trigonal GaAl2PAs2 (No. 156), uniaxially strained by -0.5% along [0001]
functional: GFN1-xTB (tight binding)
strain energy E_s: 0.172 meV atom⁻¹
uniaxial stress (tension positive): -0.517 GPa

rhombohedral In2SeS (No. 160)
functional: PBE+D3(BJ)
elastic modulus C13: 14.03 GPa
elastic modulus C33: 34.71 GPa
elastic modulus C44: 10.42 GPa
VRH Poisson's ratio: 0.271

ZrTaNb5N7 (Cm)
functional: MACE-MPA-0 (machine-learned potential)
lowest q = 0 optical phonon frequency ν_opt (minus sign if imaginary): 58.82 cm-1

monoclinic gallium(III) oxide, +1.5% equibiaxial strain in (010)
functional: DFT-PBEsol
cell length a: 12.47 Å
lattice constant b: 3.024 Å
unit cell dimension c: 5.901 Å
density: 5.761 g/cm3
mean NN distance: 1.878 Å
shortest Ga–X distance (X in the first shell): 1.845 Å
experimental value: Ga2O3 (C2/m): a = 4.982, c = 13.433 Å (298 K, on the paper's own axes); unstrained Ga2O3 (beta, C2/m): density 5.88 g/cm³

trigonal Ga2NP (No. 156), uniaxially strained by +1.2% along [0001]
functional: PET-MAD-S 1.6 (machine-learned potential)
remark: without LO-TO splitting
maximum zone-center phonon frequency (no LO-TO splitting): 564 cm-1

trigonal gallium aluminum arsenide Ga3Al5As8 (No. 156), P3m1 configuration, 38% heteroatomic pairs
functional: HSE06@PBE
calculated minimum vertical band gap: 1.708 eV

trigonal InGaAsSb (No. 156)
functional: DFT-PBE
polycrystalline shear modulus in the Voigt-Reuss-Hill approximation: 24.19 GPa
polycrystalline Young's modulus (Hill): 61.55 GPa
elastic modulus C11: 77.21 GPa
elastic modulus C12: 31.62 GPa
elastic modulus C13: 21.91 GPa
elastic modulus C33: 100.8 GPa

chalcopyrite cadmium silicon arsenide
functional: DFT-PBEsol
T_m: 889.6 K
experimental value: melting point 857 °C, or 1130 K (or peritectic or liquidus temperature)